DFT (PBEsol) predicts that monoclinic Cu2SiS3 in Cc (+1.5% biaxial strain in the (001) plane) (remark: without LO-TO splitting) has a highest-frequency Γ mode without LO–TO splitting of 527 cm^-1.
DFT (PBEsol) gives α-rhombohedral B (under uniaxial strain of +0.75% in the [112̄0] direction) (remark: without LO-TO splitting) a highest-frequency Γ mode without LO–TO splitting of 1177 cm^-1.
DFT-LDA gives AgCuTl₂S₄ in #121 (remark: without LO-TO splitting) a highest-frequency Γ mode without LO–TO splitting of 301 cm^-1.
PBEsol+D3(BJ) predicts that Sr₂IrH₅ in #107 (under uniaxial strain of +1.2% in the [001] direction) (remark: without LO-TO splitting) has a highest-frequency Γ mode without LO–TO splitting of 1955 cm^-1.